With r²SCAN, we obtain for Ba on the Sr site in SrPd2Al (No. 166) (1 in 8) a D(E) averaged from about 0.4 eV below to about 0.4 eV above E_F of 0.417 states/eV per atom. Calculations on a neutral Sb antisite on the As site in Y8SbAs3Te4 (No. 166) (32-atom cell) with PBEsol yield a D(E) averaged from about 0.4 eV below to about 0.4 eV above E_F of 0.368 states/eV per atom. With OFR2, we obtain for a neutral Ta interstitial in TaNbSi3C5 (No. 156) (40-atom cell) a D(E) averaged from about 0.4 eV below to about 0.4 eV above E_F of 0.317 states/eV per atom. Calculations on Mn on the Cu site in W2CoPt4Cu (No. 47) (1 in 4) with r²SCAN yield a unit-cell edge length a of 3.837 angstrom, a unit-cell parameter b of 3.840 angstrom, a unit-cell edge length c of 7.849 angstrom, a mean distance between the dopant and its 12 nearest neighbours of 2.739 angstrom and a change in average atomic volume of 0.210 %. With LDA, we obtain for PtNiAgAl3 (No. 156) (remark: doubtful) a D(E) averaged from about 0.2 eV below to about 0.2 eV above E_F of 0.377 states/eV per atom. With r²SCAN, we obtain for the (101) surface of Pd2AgCu3 (P4/mmm) (11.4 Å film) a mean NN distance of 2.563 angstrom, a geometric slab thickness excluding atomic radii of 10.19 angstrom and a minimum distance between any two atoms of 2.496 angstrom. With r²SCAN, we obtain for a neutral Pb-site vacancy (site 2 of 3) in Pb3SnS2Se2 (No. 25) (32-atom cell, from the pure elements) a defect formation energy of 2.21 eV. Calculations on Bi on the S site (site 7 of 7) in W3SnS7Se (No. 156) (1 in 21) with BEEF-vdW yield a D(E) averaged from about 0.4 eV below to about 0.4 eV above E_F of 0.205 states/eV per atom.